Calculated properties

In2AlN3 (space group P3m1), neutral Al vacancy (site 2 of 2), 36-atom cell by r²SCAN → mean outward shift of the defect site's first shell of neighbours 0.544 Å, largest shift of a host atom 0.610 Å